Computed values

formation of MoH(CH3)(CO)5 from Mo(CO)5 and CH4 by gas-phase oxidative addition
functional: transition-state theory with Eckart tunneling on ωB97M-V//ωB97X-D3(BJ)
remark: this method missed its lab check on rates; may be far slower at low pressure
log₁₀ reaction probability per collision (100 °C, high-pressure limit): -16.6
log₁₀ reaction probability per collision (200 °C, high-pressure limit): -13.7
log₁₀ reaction probability per collision (300 °C, high-pressure limit): -11.8
log₁₀ reaction probability per collision (400 °C, high-pressure limit): -10.5

gas-phase conversion of Ga(C2H5)3 to Ga(NH2NH)(C2H5)2 via protonolysis by N2H4 with release of C2H6
functional: transition-state theory with Eckart tunneling on ωB97M-V//ωB97X-D3(BJ)
remark: this method missed its lab check on rates
log₁₀ reaction probability per collision (100 °C, high-pressure limit): -13.6
log₁₀ reaction probability per collision (200 °C, high-pressure limit): -12.0
log₁₀ reaction probability per collision (300 °C, high-pressure limit): -10.8
log₁₀ reaction probability per collision (400 °C, high-pressure limit): -10.0